CdLa<sub>3</sub>O in Pm-3m, #221, +1% [110] uniaxial strain; DFT (PBEsol); lowest q = 0 optical phonon frequency ν<sub>opt</sub> (minus sign if imaginary): 68.21 cm^-1
ordered Si<sub>0.5</sub>Ge<sub>2.5</sub>P<sub>4</sub> in Cc, #9; r2SCAN meta-GGA; formation energy from the elements: 0.12 eV per atom
RuRh<sub>2</sub>Pt in I-4m2, #119; HSE06 hybrid DFT; calculated band gap: 0.00 eV
ScBiO<sub>3</sub> in Cc, #9, +1.5% biaxial strain parallel to (100); r2SCAN meta-GGA (remark: without LO-TO splitting); highest phonon wavenumber at q = 0 (without LO–TO splitting): 648 cm^-1
Ta<sub>2</sub>VCN<sub>2</sub> in Cm, #8; revTPSS (remark: doubtful: it includes the strain energy of another functional's geometry); formation energy from the elements: -0.91 eV per atom
SrPbCdO<sub>2</sub>ICl in Cm, #8; HSE06 hybrid DFT; formation energy from the elements: -1.63 eV per atom
AgSbTe in C2/m, #12; HSE06 hybrid DFT; average volume per atom: 29.8 Å3/atom
BaHBrCl in Pm, -1% biaxial strain in the (001) plane; sX-LDA; calculated band gap: 5.70 eV